DFT results

* Ba2IrO4(001) surface [I4/mmm], film thickness 13.1 Å: optB88-vdW vacuum work function 2.1 eV
* Ni2GaSb [Pmn21]: PET-OMat-S (machine-learned potential) (remark: without LO-TO splitting) highest optical phonon frequency at Γ 234 1/cm
* tausonite (SrTiO3), Ti_Sr^{×}, supercell size: 40 atoms: PBE largest on-site spin moment 1.307 Bohr magnetons
* La2YLuO6 [Pm]: HSE06 calculated max. energy gap near EF 5.481 eV, calculated gap between the highest occupied and lowest unoccupied levels 5.481 eV
* chalcopyrite AgGaSe2 [I-42d], (110) surface, 4.2 Å film: PBE0@PBE calculated energy gap 3.9 eV; vs observed: bulk AgGaSe2 (I-42d): band gap = 1.8 eV
* GeSe2(010) surface [Fdd2], film thickness 16.1 Å: r²SCAN (remark: doubtful: it includes the strain energy of another functional's geometry) surface formation energy 0.3 J m⁻²
* ZrTi3O8 [C222]: PBE E_f -3.1 eV atom⁻¹
* BiSbI6 [R-3]: PBE+D3 (remark: doubtful: it includes the strain energy of another functional's geometry) energy of mixing ΔE_mix (reference states: BiI3 and SbI3, both in space group R-3) 0.369 meV per atom
* PtS2 [P-3m1], 2D form, 4L: HSE06 EA 4.8 eV
* InGa3P4(11-20) surface [P3m1], film thickness 9.9 Å: PBEsol EA 3.9 eV
* TaNbP2 [Cm], H_i^{×}, supercell size: 36 atoms: r²SCAN greatest distance moved by any host atom 0.037 Å
* Li3Ag2(110) surface [P4/mmm], film thickness 8.9 Å: PBEsol mean nearest-neighbour distance 2.717 Å, film thickness (nucleus to nucleus) 7.662 Å, smallest interatomic separation 2.637 Å
* WGe2SiO8 [Immm]: PBE lattice parameter a 5.967 Å, unit-cell edge length b 6.278 Å, c lattice constant 6.367 Å
* Pt2Si [I4/mmm], Pt_Si^{×}, 24-atom supercell, Si-rich conditions: MACE-MPA-0 (machine-learned potential) (remark: doubtful) defect formation enthalpy ΔHf 4.7 eV
* Sn4InSb3Se10 [Pm]: PET-OMat-S (machine-learned potential) V/N 29 Å3/atom
* Li4SeS [P4/mmm]: MACE-MPA-0 (machine-learned potential) V/N 17 Å3/atom
* Al2NAs [P3m1]: HSE06 calculated energy gap 0.0 eV
* BaCuZnAs2 [I-4m2], Ni substituting for Zn, 11.1% Ni: PBE lattice parameter a 4.167 Å, c lattice constant 12.68 Å, mean dopant–neighbour distance over the 4 closest atoms 2.359 Å, ΔV/V (per-atom volumes) -0.638 %
* PtCoO2 delafossite(11-20) surface, film thickness 5.6 Å: PBE+U vacuum work function 4.8 eV
* GeSiO4 [Cmmm]: WC (remark: doubtful: it includes the strain energy of another functional's geometry) E_f -2.2 eV atom⁻¹
* SrCa3Mg8 [P3m1]: vdW-DF D(E) averaged from about 0.4 eV below to about 0.4 eV above EF 0.693 states/eV per atom
* Ce2Cu3Zn [Cm]: MACE-MPA-0 (machine-learned potential) (remark: without LO-TO splitting) highest optical phonon frequency at Γ 168 1/cm
* HfNi3 [P63/mmc], Ta_Hf, 1/6 substitution: r²SCAN (remark: doubtful: it includes the strain energy of another functional's geometry) substitution energy E_sub 0.7 eV
* Sn2PbSi [R3m], (11-20) surface, 6.7 Å film: r²SCAN vacuum work function 4.8 eV
* Ba2Sr2MoRuO8 [Amm2]: LDA (remark: doubtful: the gap is so narrow that the bands may be crossed or inverted) calculated energy gap 0.0 eV
* CrB4(110) surface [Immm], film thickness 4.8 Å: PBE (remark: doubtful) vacuum work function 5.1 eV
* Li3Bi [P63/mmc], Se_Bi, 1/6 substitution: revPBE+D3(BJ) (remark: doubtful: it includes the strain energy of another functional's geometry) substitution energy E_sub -0.9 eV
* Nb4C5 [I4/m]: PET-OMat-S (machine-learned potential) V/N 12 Å3/atom
* Ga3AlAs3Sb [Pm]: r²SCAN lattice parameter a 7.094 Å, unit-cell edge length b 4.096 Å, c lattice constant 7.098 Å
* SnSi4Ge5 [R3m], V_Si^{×} (site 1 of 4), supercell size: 30 atoms: PBEsol D(E) averaged from about 0.4 eV below to about 0.4 eV above EF 0.206 states/eV per atom
* Sc5InN6 [C2/m]: HSE06 calculated energy gap 1.7 eV
* Tl9Sb2AsS9 [P3m1]: PBE V/N 30 Å3/atom